Simulation summary

Q: What does EAM (force field) give for TaFeNi₂ (space group Amm2)?
A: The incompressibility is 208 GPa.